| compound | system | method | remark | Co 2p3/2 chemical shift referenced to the substrate's own Co 2p3/2 line [eV] |
|---|---|---|---|---|
| clean Co(0001) | surface Co atom (bonded to 9 Co, and to 2 F of the adsorbate; 0.2 Å above the adsorbate-free surface's top heavy atom) beside reacted NF3 (split into N (on Co) and 3 × F (on Co)), at a coverage of 1.19/nm² | RPBE ΔSCF on r2SCAN+rVV10 geometries | its lab check passed, but had no case like this; other products may be lower; about the mean of a spin-split line | -0.29 |